Simulation summary

AuPS2 (Pm), sheet, 2 layers | HSE06+D3 | energy of cleavage: 0.28 J/m²
Y3C (R-3m), (11-20) surface, 5.3 Å film | r2SCAN+SOC | DOS within ~0.2 eV of EF: 1.243 states/eV per atom